Calculated properties

When a surface Rh atom (bonded to 9 Rh, and to C of the adsorbate; 0.1 Å above the adsorbate-free surface's top heavy atom; one of 5 alike) beside the adsorbed product of the step Ru(dmbd)(CO)3 → Ru(dmbd)(CO)2* + CO* (dmbd = 2,3-dimethylbutadiene) on clean Rh(111) (coverage 1.01 per nm²) is calculated with r2SCAN ΔSCF on r2SCAN+rVV10 geometries (remark: its lab check passed, but had no case like this; the product may have lower forms), the BE(Rh 3d5/2) relative to the Fermi edge with single-line experimental calibration is 306.92 eV, the Rh 3d5/2 CLS relative to the substrate component is -0.30 eV, the Rh 3d5/2 core-level shift excluding final-state screening, relative to the same line of the substrate is -0.44 eV and the ΔBE_final(Rh 3d5/2) vs. substrate peak is 0.14 eV.

When an adatom of S on free-standing monolayer MoS2 (2H) under 2% biaxial compression is calculated with HSE06 (remark: such values missed their lab check), the transition level ε(-1/0) measured from the VBM is 2.62 eV, the transition level ε(-1/0) measured down from the CBM is -0.12 eV and the defect level ε(0/-1) with respect to the vacuum level is -3.66 eV.

We ran PBEsol ΔSCF on r2SCAN+rVV10 geometries on a C atom (in C14H17Ru; bonded to H and 2 C, and to Ir of the surface; one of 2 alike) of reacted Ru(EtCp)2 (split into C14H17Ru (on Ir) and H (on Ir)) on bare Ir(111) (coverage 0.98 per nm²) (remark: its lab check passed, but had no case like this; other products may be lower) and found that its BE(C 1s) relative to the Fermi edge with single-line experimental calibration is 284.24 eV.

We ran r2SCAN ΔSCF on HSE06 geometries on a Si atom (bonded to 4 O at 1.60 to 1.62 Å; 6.4 Å into the amorphous SiO2 from the interface) in a stack of amorphous SiO2 on β-Ga2O3(010) (remark: atoms' shifts narrowly missed their lab check; one small model of the interface; the frozen core made Si's shifts 12% too large in test molecules) and found that its Si 2p binding energy shift relative to the average inside the amorphous SiO2 is 0.00 eV.

We ran r2SCAN with a full core hole on an O atom (neighbours Zn at 1.87 Å (which has 4 O), Zn at 1.97 Å (5 O), In at 2.04 Å (6 O)) in am-InGaZnO4 (defect-free, quenched sample 7, 1 eV broadening, energy scale calibrated to ZnO's measured peak) (remark: such values missed their lab check; a learned potential made the glass) and found that its O K-edge onset energy (σ = 0.25 Mb) is 531.56 eV, its O K-edge XAS centroid (528–548 eV) is 538.47 eV, its O K-edge XANES peak energy (peak 1 of 3) is 533.6 eV, its O K-edge photoabsorption peak location (no. 2 of 3) is 535.8 eV and its O K-edge XAS peak energy E_peak (3rd of 3) is 537.7 eV.

When the band of the rock of NH2 bonded to Si (the lower in wavenumber of 2 such; one mode per cell) at the reacting site after the step N-MoF5* + N2H4 → N-MoF4(NHNH2)* + HF (earlier: MoF6 binds at N-H and loses F as HF; one surface proton had also moved) on β-Si3N4(0001) (NH2: 6.0 nm⁻², NH: 6.0 nm⁻²) (1.5 nm² cell) is calculated with rev-vdW-DF2 (remark: not checked against measurements; the product may have lower forms; less sure, as it couples to atoms that were held), the infrared intensity per cell for polarization perpendicular to the surface is 0.5 km/mol.

We ran HSE06 (partly with r2SCAN force constants) + T-matrix and Boltzmann transport on a nickel interstitial defect (Ni_i) in carbon (C) (Fd-3m, #227) (neutral) (remark: the same calculation in r2SCAN missed its lab check; from a small supercell, whose images affect the defect strongly; rough, as an atom is too loosely held to be harmonic) and found that its defect concentration at which κ_latt(300 K) is 10% below its defect-free value is 1.1e+18 cm⁻³ and its defect concentration at which κ_latt(300 K) is 50% below its defect-free value is 1.4e+19 cm⁻³.

We ran r2SCAN+rVV10 on the reaction Ru(tmm)(CO)3 → Ru(tmm)(CO)2* + CO (Ru(tmm)(CO)3 = tricarbonyl(trimethylenemethane)ruthenium) at a full inhibitor layer of acetylacetone (enol) (bound by Hacac + OH* → C5H7O2* + H2O; 3.0 per nm²), less one molecule per cell, on hydroxylated monoclinic ZrO2 (-111) surface with a bridging OH density of 4.5 nm⁻² (1.33 nm² cell) (remark: a spectator ligand has slipped on or left its metal; the reference layer relaxed to a lower form) and found that its Bader atomic charge of the O atom taking part in the reaction, at the transition state is -1.28 e, its Bader atomic charge of the Ru atom taking part in the reaction, at the transition state is 0.98 e and its Bader atomic charge of the C atom taking part in the reaction, at the transition state is 1.14 e.